- rhombohedral Sc2Hf2Co3(0001) slab in R-3m, film 14.0 angstroms in thickness: r2SCAN+rVV10 density of states within about 0.2 eV of the Fermi energy 0.381 states/eV per atom
- cubic cesium hexafluoroscandate in Fm-3m: rSCAN (remark: doubtful: it includes the strain energy of another functional's geometry) ΔEf -3.5 eV per atom
- hexagonal CoAl3(0001) slab in P63/mmc, film 11.2 angstroms in thickness: DFT-r2SCAN theoretical energy band gap 0.0 eV
- NaCl-type potassium hydride: DFT (LDA) vL (polycrystal) 4.591 km s⁻¹, shear sound speed (polycrystalline) 2.782 km s⁻¹, Debye characteristic temperature from elastic data 335.0 K
- tetragonal ScHfCoZn(110) slab in P4mm, film 9.0 angstroms in thickness: DFT-r2SCAN net spin moment 0.0 Bohr magnetons per atom
- trigonal Nb2W2S5Te3 in P3m1, neutral tellurium-on-sulfur antisite (TeS) (site 5 of 5), supercell of 36 atoms: HSE06+D3(BJ) density of states within about 0.4 eV of the Fermi energy 0.361 states/eV per atom
- cubic copper(I) tetracyanoborate in P-43m: ωB97X theoretical maximum gap around the Fermi energy 9.940 eV, theoretical occupied-unoccupied gap 9.940 eV
- monoclinic Cd3Zn2SeTe2S2 in Pm: Stillinger-Weber (force field) shear sound speed (polycrystalline) 2.358 km s⁻¹, Debye characteristic temperature from elastic data 262.1 K
- tetragonal Hf2Ta2NbC5(110) slab in I4/mmm, film 9.0 angstroms in thickness: DFT-r2SCAN surface energy 1.6 J m⁻²
- W3GeSi5, (110) film, film thickness ~9 Å: DFT-PBEsol density of states within about 0.2 eV of the Fermi energy 0.486 states/eV per atom
- monoclinic BaGa4O7 in C2/c: DSH theoretical maximum gap around the Fermi energy 6.209 eV, theoretical occupied-unoccupied gap 6.209 eV
- Au3In3Sn2 in Pmm2, (110) surface, 9.5 Å film: DFT-HSE06 (remark: doubtful: it includes the strain energy of another functional's geometry) surface energy 0.4 J m⁻²
- ScAg2Zn in P4mm: PET-OMAD-S (machine-learned potential) average volume per atom 17 Å3/atom
- cubic Ge4TeSe3 in Pm-3m: DFT (LDA) Debye characteristic temperature from elastic data 334.6 K
- orthorhombic Mn3FeCo2Ni10 in Fmmm, manganese-site vanadium (site 1 of 2), 1 in every 6 substituted: DFT-r2SCAN (remark: doubtful) lattice parameter a 7.122 Å, cell length b 9.970 Å, unit cell dimension c 9.982 Å, ⟨d⟩ from the doped site to its 12 NNs 2.485 Å, ΔV/V (per-atom volumes) -0.259 %
- hexagonal WC in P-6m2, Mg substituting for W, 2.78% Mg: HSEsol density of states within about 0.4 eV of the Fermi energy 0.144 states/eV per atom